CdS:Cl (wurtzite, P63mc) with Cl_S on 6.25% of the S sublattice, 1.2×10²¹ cm⁻³ (r2SCAN+rVV10 cell dimensions of the dopant-free crystal, periodic dopants in the neutral charge state, local point group 3m) was studied in r²SCAN (remark: not checked against measurements), where its mean nearest-neighbor distance of Cl equals 2.718 Å, its shortest nearest-neighbor distance of Cl equals 2.709 Å, its longest nearest-neighbor distance of Cl equals 2.745 Å, its displacement of Cl from the lattice site equals 0.04 Å and its mean nearest-neighbor distance of the replaced atom in the undoped host equals 2.534 Å.